DFT results

When SiH₃ adsorbed on the (111) surface of Ir precovered with 2.5 Me-amd per nm² (1.61 nm² cell, Me-amd: N,N'-dimethylacetamidinate) is calculated with rev-vdW-DF2 (remark: this method missed its lab check on clean surfaces; a bond is so stretched that an adsorbate may be little more than its pieces), the formation energy w.r.t. SiH₄(g) + H₂(g) is -1.99 eV.